Ni2SbTe [P-6m2]; DFT (LDA); modulus of rigidity (G): 52 GPa; elastic modulus: 139 GPa
Na2Re3Se6 [C2/c]; r2SCAN+rVV10; modulus of rigidity (G): 21 GPa; elastic modulus: 54 GPa
HfNi4Au [F-43m]; DFT-PBEsol; modulus of rigidity (G): 101 GPa; elastic modulus: 261 GPa
Y2AgS [Cmcm]; r2SCAN+rVV10; modulus of rigidity (G): 33 GPa; elastic modulus: 88 GPa
LaCCl [C2/m]; r2SCAN+rVV10; modulus of rigidity (G): 17 GPa; elastic modulus: 43 GPa
Rh3Cu2 [R-3m]; DFT (r2SCAN); modulus of rigidity (G): 99 GPa; elastic modulus: 258 GPa
Sc2PtSi [Amm2]; r2SCAN+rVV10; modulus of rigidity (G): 53 GPa; elastic modulus: 137 GPa
Nb8Rh23Ir [P4/mmm]; DFT (r2SCAN); modulus of rigidity (G): 162 GPa; elastic modulus: 407 GPa
Nb5Ga3 [I4/mcm]; DFT (r2SCAN); modulus of rigidity (G): 85 GPa; elastic modulus: 220 GPa
CuNi2O4 [P-1]; DFT (r2SCAN); modulus of rigidity (G): 50 GPa; elastic modulus: 135 GPa
Y2Mo3Si4 [P2_1/c]; DFT (r2SCAN); modulus of rigidity (G): 105 GPa; elastic modulus: 260 GPa
VO2(B) [C2/m]; r2SCAN+U; modulus of rigidity (G): 63 GPa; elastic modulus: 169 GPa